We ran HSE06 on r2SCAN geometries on an In atom (with a share of the trapped electrons; neighbours O at 2.16, 2.19 and 2.23 Å; nearest metal Zn at 2.62 Å; 1.71 Å from the defect) at an O vacancy holding one H (charge -1; as H on metal; the missing O was bonded to 1 In, 1 Ga and 1 Zn; nearest metals In at 1.7 Å, Zn at 1.8 Å, Ga at 2.3 Å, In at 3.7 Å and In at 4.2 Å) in amorphous InGaZnO4 of low density (4.75 g/cm³) (remark: such values missed their lab check, which had only other elements; a learned potential made the glass; metals trap two of the electrons, and in HSE06 such forms are almost never as stable as charge +1) and found that its quadrupole coupling C_Q of ¹¹⁵In is -441 MHz and its field-gradient asymmetry η is 0.60.